Cs2Al2Sb2S [C2/m, monoclinic] | mBJ | hole effective mass mh* harmonically averaged over directions: 0.518 m_e